| crystal | system | functional | remark | result |
|---|---|---|---|---|
| Sc in place of one Ni atom in the top plane of the ferromagnetic Ni(111) surface | - | RPBE on rescaled rev-vdW-DF2 geometries | the same calculation in rev-vdW-DF2 missed its lab check on pure metals | Sc_Ni defect formation energy (μ_Sc from solid Sc, μ_Ni from ferromagnetic bulk Ni) -1.60 eV; energy of segregation from the corresponding site 4.0 Å deep to this site (negative if favorable) -0.75 eV |
| one Ag atom replacing an Ti atom in the topmost plane of the C54-TiSi2(131) surface terminated by both Si and Ti | lattice parameters a < b < c | rev-vdW-DF2 | this method missed its lab check on pure metals | reaction energy ΔE for host + Ag(s) → Ag-substituted host + Ti(s) 0.98 eV; energy of segregation from the corresponding site 4.6 Å deep to this site (negative if favorable) -2.03 eV |
| Pd in place of one Ti atom 0.8 Å below the Si/Ti-terminated TiSi(210) surface | axes b < c < a | rev-vdW-DF2 | this method missed its lab check on pure metals | reaction energy ΔE for host + Pd(s) → Pd-substituted host + Ti(s) 0.82 eV; energy of segregation from the corresponding site 5.1 Å deep to this site (negative if favorable) -0.91 eV |